DFT results

## aqueous half-reaction [Fe(OH)(H2O)5]²⁺ + e⁻ ⇌ [Fe(OH)(H2O)5]⁺
r²SCAN-D4/SMD//B3LYP-D4 with 12 explicit outer waters results
remark: the method's mean absolute error on like measurements is 0.30 V
standard potential E° vs. SHE: 0.09 V

## gallium zinc oxide (amorphous, 5 Ga per 1 Zn), Zn atom (bonded to 5 O; 3.85 Å from the defect) at an O vacancy holding one H (charge +1; as H on metal; the missing O was bonded to 3 Ga; nearest metals Ga at 2.0 Å, Ga at 2.4 Å, Ga at 2.5 Å, Ga at 3.1 Å and Zn at 3.5 Å)
HSE06 on r²SCAN geometries results
remark: such values missed their lab check; a learned potential made the glass
electric quadrupole interaction constant C_Q(⁶⁷Zn): -10.2 MHz

## Mo substituting for Sc at the Σ5 (210)[001] symmetric tilt grain boundary in L12 Al3Sc, 0.89 solute atoms per nm²
RPBE results
remark: not checked against measurements
segregation energy at the most favorable site relative to the corresponding bulk Al$_{3}$Sc site, negative if segregating: -0.39 eV

## α-cristobalite SiO2(101) with 4.9 single silanols per nm², O atom (in Cl2OV; bonded to V; accepting an H bond from O) of the adsorbed product of the step O-H* + VOCl3 → O-VOCl2* + HCl, coverage 0.61 per nm²
r²SCAN ΔSCF on r²SCAN+rVV10 geometries results
remark: not checked against measurements; the product may have lower forms
O 1s core-level shift with respect to V-bound O in gaseous VOCl$_{3}$: -0.78 eV
initial-state component of the O 1s binding energy shift with respect to O bound to V in gaseous VOCl$_{3}$: -0.06 eV
O 1s final-state shift (screening part only) vs. V-bonded O in VOCl$_{3}$(g): -0.72 eV

## zero-bias junction of FE Hf$_{0.5}$Zr$_{0.5}$O$_{2}$(001) (Pca2_1) with Ti-terminated TiN(111) on both sides, 8 cation planes thick, ordered alloy, rock-salt TiN strained to fit the film, abrupt single-domain model, polarization counted from cubic fluorite, with 1 O added for each outermost cation at its top interface, polarized away from the top interface
PBEsol on r²SCAN+rVV10 geometries results
remark: not checked against measurements; the film became distorted at an interface
normal component of the electric field within the film (negative if directed against the polarisation): -5.1 MV/cm

## amorphous In-Zn oxide (In:Zn = 1:3), In atom (bonded to 5 O; to 6 O without the defect; 2.67 Å from the defect) at an O vacancy (charge +2; the missing O was bonded to 3 In and 1 Zn; nearest metals Zn at 1.7 Å, In at 2.6 Å, In at 2.7 Å, In at 2.8 Å and Zn at 3.2 Å)
r2SCAN results
remark: such values missed their lab check, which had only other elements; a learned potential made the glass; includes a lasting rearrangement of the glass
C_Q (e²qQ/h) of ¹¹⁵In: 173 MHz
EFG asymmetry parameter η: 0.79

## reaction SiH(NH$_{2}$)$_{3}$(g) + e⁻ → SiH(NH$_{2}$)$_{2}$⁻(g) + NH$_{2}$(g)
ωB97M-V//ωB97X-D3(BJ) results
remark: not checked against measurements
thermodynamic energy threshold E$_{thr}$ at 0 K: 3.92 eV

## H-covered 4H-SiC(0001) with one adatom bound to each topmost Si, etch step (*C)2SiF2 + HF(g) + H2O(g) → (*C)SiF3 + *CH + H2O(g) (HF breaking the Si-C back bond, with H2O as the proton's relay; once the site has reacted with 1 HF), simulation box with 0.98 nm² in-plane area
r²SCAN+rVV10 results
remark: on the hexagonally stacked one of this polytype's two terraces
calculated gap between the highest occupied and lowest unoccupied levels of the thin slab before reaction, including surface states: 2.78 eV